Calculated properties

We ran spin-polarized r2SCAN+rVV10 on geometries relaxed without spin on a shorted capacitor of polar (Pca21) Hf0.5Zr0.5O2 (001) between Ti-ended TiN(111) electrodes (8 cation planes thick, ordered alloy, rock-salt TiN strained to fit the film, abrupt single-domain model, polarization counted from cubic fluorite, with Al in place of the metal of the electrode's first plane at its top interface, at the top electrode) (remark: the same calculation in r2SCAN+rVV10 missed its lab check; electrons in the film probably pin an interface's barrier; includes any change in the interface's bonding) and found that its Φ_n(P away from electrode) − Φ_n(P toward electrode) is 0.52 eV.
When a ferroelectric Pca2_1 Hf0.5Zr0.5O2(001) film sandwiched between Mo(110) electrodes under short-circuit conditions (8 cation planes thick, ordered alloy, bcc Mo strained to fit the film, abrupt single-domain model, polarization counted from cubic fluorite, with 1/2 H added for each outermost cation at its top interface, at the top electrode) is calculated with PBEsol with a finer k-mesh on r2SCAN+rVV10 geometries (remark: the same calculation in r2SCAN+rVV10 missed its lab check; includes any change in the interface's bonding), the Φ_n(P away from electrode) − Φ_n(P toward electrode) is -0.40 eV.